Calculated properties

crystal, space group, system, theory, remark, result
a-In-Ga-O (cation ratio In:Ga = 2:1), -, "In atom (bonded to 6 O; to 5 O without the defect; 2.71 Å from the defect) at interstitial H (charge -1; as a hydroxyl; nearest metals In at 2.5 Å, In at 2.7 Å, In at 2.7 Å, In at 2.7 Å and In at 2.8 Å)", LAK on r²SCAN geometries, "such values missed their lab check, which had only other elements; a learned potential made the glass; metals trap two of the electrons, and in HSE06 such forms are almost never as stable as charge +1; includes a lasting rearrangement of the glass", QCC C_Q for In-115 156 MHz
(101)-oriented α-cristobalite SiO2 with a single-silanol surface concentration of 4.9 × 10¹⁴ cm⁻², -, "Hf atom (in C7H14HfN3; bonded to 3 N and 5 C, and to O of the surface) of the adsorbed product of the step O-Hf(C5H5)(NMe2)2* + N2H4 → O-Hf(C5H5)(NMe2)(NHNH2)* + HNMe2 (earlier: HfCp(NMe2)3 binds at O-H and loses NMe2 as HNMe2), surface coverage 0.61 nm⁻²", r²SCAN ΔSCF on r²SCAN+rVV10 geometries, "its lab check passed, but had no case like this; its calibration, in a metal, may not carry over; the product may have lower forms; less sure for a transition metal in a compound", BE(Hf 4f7/2) relative to E_vac of the surface prior to adsorption (single-line experimental calibration) 21.67 eV
O/Ru(10-10) at a coverage of 17.4 atoms/nm², -, "recoil ejection of O from the surface, topmost O, bonded to 2 Ru atoms of the slab, initial velocity along the outward normal, 0.92 nm² supercell, T = 0 K", r²SCAN+rVV10 on r²SCAN geometries, the same calculation in r2SCAN missed its lab check on differences between elements' cohesive energies, rigid dissociation energy for loss of neutral O (no atoms relaxed) 6.07 eV
wurtzite BeO, -, "fluorine dopant on an oxygen site neighboring a fluorine dopant on an oxygen site, charge -2, atom: Be with 2 O at 1.74 to 1.83 Å, 2 Be at 2.05 to 2.20 Å and 1 F at 2.12 Å, 1.2 Å from the defect", r2SCAN meta-GGA, leaves out electrons in basins with no nucleus, ground-state Bader charge of Be 1.56 e; change in Be Bader charge relative to the perfect crystal -0.16 e
hydroxylated anatase TiO2(001) surface (4.7 terminal OH/nm²), -, "Ti atom (in C12H21O2Ti; bonded to 2 O and 5 C, and to O of the surface) of the adsorbed product of the step O-H* + Ti(C5Me5)(OMe)3 → O-Ti(C5Me5)(OMe)2* + MeOH, surface coverage 0.78 nm⁻²", PBEsol ΔSCF on r²SCAN+rVV10 geometries, "its lab check passed, but had no case like this; the real surface's full reconstruction is left out; the product may have lower forms; less sure for a transition metal in a compound", Ti 2p3/2 CLS relative to the substrate component -1.34 eV
baddeleyite (ZrO2), -, "aluminum dopant on a zirconium site neighboring a chlorine dopant on an oxygen site, charge 0, on the O site with 3 Zr at 2.05 to 2.16 Å, atom: Zr with 6 O at 2.05 to 2.24 Å and 1 Cl at 2.50 Å, 2.5 Å from the defect", HSE06 ΔSCF on r²SCAN geometries, "such values missed their lab check, which had only other elements", Zr 3d BE shift vs. pristine crystal 0.05 eV
zircon-type HfSiO4, -, "silicon vacancy, charge +2, spin 2, about Cs symmetry, nucleus: O with 1 Si at 1.86 Å and 2 Hf at 2.28 to 2.30 Å, 4.56 Å from the atom with the most spin, mean of 2 alike", DD-PBE0 on HSE06 geometries, "a lower, rearranged state exists; the state is in doubt", "a_iso(¹⁷O) -13.0 MHz; axial component of the ¹⁷O hyperfine tensor, (A∥ − A_iso)/2 -32.0 MHz; oxygen-17 quadrupole coupling constant (QCC) -13.2 MHz; net spin within the atom's Voronoi cell 0.847 electrons"
bare (100) face of MgO, -, "C atom (in CH3; bonded to 3 H, and to Mg of the surface) of the adsorbed product of the step AlMe3 → AlMe2* + Me*, surface coverage 0.71 nm⁻²", HSE06 ΔSCF on r²SCAN+rVV10 geometries, not checked against measurements; the product may have lower forms, "C 1s photoelectron binding-energy shift ΔE_b, taking C bonded to 3 H and Al in gaseous (CH3)3Al as zero -3.64 eV"
AlN(10-10) with adsorbed OH (one per top Al) and H (one per top N), -, "reaction O-H* + Si2Cl6 → O-Si(SiCl3)Cl2* + HCl (first ligand exchange; SiCl3 = trichlorosilyl), 0.93 nm² supercell", r²SCAN+rVV10, -, Si-O internuclear distance across the new bond in the optimized product structure 1.58 Å
the aqueous cleavage of the Si-C bond of Si(OH)F2-CH3 (a cluster model of a low-k organosilicate) by two HF, -, "3 further explicit waters, etchant at 1 mol/L, its parts already together, associative path", DLPNO-CCSD(T)/CBS//B3LYP-D4 plus ωB97M-V/SMD solvation, "this method missed its lab check; the change with temperature is unreliable; B3LYP-D4 and ωB97M-V disagree, so the saddle may be misplaced", per-bond log10 TST rate (rate in s⁻¹) for 1 M preassociated etchant at T = 80 °C -10.6
reaction Si(CH3)(CHCH2)* → SiCH3* + CH2CH* on Al/Cu-terminated η2-CuAl(001) (axes b < c < a), -, -, optB88-vdW//rev-vdW-DF2, the same calculation in rev-vdW-DF2 missed its lab check, "forward barrier E_a,fwd, referenced to the adsorbed reactant 1.17 eV"
amorphous InGaZnO_x (In/Ga/Zn molar ratio 1/4/1), -, "Zn atom (bonded to 4 O; 2.86 Å from the defect) at interstitial H (charge -1; as H on metal; nearest metals Ga at 1.6 Å, Zn at 2.4 Å, Ga at 2.8 Å, Zn at 2.9 Å and Ga at 3.0 Å)", r2SCAN meta-GGA, such values missed their lab check; a learned potential made the glass; usually not the lowest form at this charge, ⁶⁷Zn C_Q 20.2 MHz; EFG asymmetry parameter η 0.43
"GeH(OH)2-GeH3 as a germanium cluster model, Ge-Ge bond oxidized by H2O2(aq) with HF(aq)", -, "microsolvated by 3 additional waters, 1 M etchant with its components preassociated, oxidation via a stepwise route", B3LYP-D4/C-PCM, this method missed its lab check; ωB97M-V's barriers for Ge and SiGe are far above those from measured etch rates, free energy difference at 25 °C between the two points that fix the ωB97M-V barrier (upper minus lower) 102.1 kJ mol⁻¹
"near-interface Ge dangling bond (three O neighbours) with an extra F, GeO2 on Ge(001)", -, "z = 3.6 Å into amorphous GeO2, with z = 0 at interface 2", HISS, "one site in one model; a nearby site is lower; a lower state of another sort isn't counted; the site was built around H, so may be tight; a lower structure may be missing; not checked against measurements", "energy of passivation with F2 molecules as the source or sink of atoms (E_F midway between the Ge VBM and CBM, negative if exothermic) -4.70 eV; HF passivation energy E_pass with 1/2 H2 evolved (E_F = E_v + E_g/2 of Ge, exothermic if negative) -1.66 eV"
rhodium silicide RhSi, "Pnma, #62", "random vacancies on the Si sublattice, 12.0 defects per 100 lattice sites, i.e. 24% of the Si sublattice, static lattice, directionally averaged", LDA + Kubo-Greenwood on PBEsol geometries, "the lattice partly rebuilt itself on relaxing; a cell changed shape, which a film might not allow; not fully relaxed", electrical resistivity in the T → 0 limit 170 μΩ-cm; specific residual resistivity of the defects ρ_0/c 14 μΩ cm per % of sites
a-Ga-Zn-O (cation ratio Ga:Zn = 1:1), -, "O atom (bonded to 2 Ga and 1 Zn; 2.42 Å from the defect) at interstitial H (charge -1; as a hydroxyl; nearest metals Zn at 2.5 Å, Zn at 2.6 Å, Zn at 3.0 Å, Ga at 3.0 Å and Zn at 3.2 Å)", r2SCAN meta-GGA, such values missed their lab check; a learned potential made the glass; metals trap two of the electrons, ¹⁷O quadrupole coupling constant (C_Q) 4.61 MHz; EFG asymmetry parameter η 0.24